Computed values

r²SCAN predicts that monoclinic Cu$_2$HgGeSe$_3$Te (Cm, monoclinic) has a theoretical bandgap energy of 0.00 eV. r²SCAN predicts that monoclinic Ba$_2$CN$_2$BrI (Cm, monoclinic) (at 3 GPa) has a d$_{max}$ from Br to its first coordination shell of 3.318 Å and a relative volume variation of -10.22 %. PBEsol predicts that monoclinic MgPb$_2$SnSe$_2$S$_2$ (P2/m, monoclinic) has a bulk elastic modulus of 59 GPa. PBEsol predicts that orthorhombic B$_3$As$_2$Sb (Imm2, orthorhombic) (+2.4% biaxial strain in the (010) plane, other dimensions held) has a lowest Γ-point phonon frequency excluding acoustic modes (imaginary reported as negative) of 138.4 cm-1.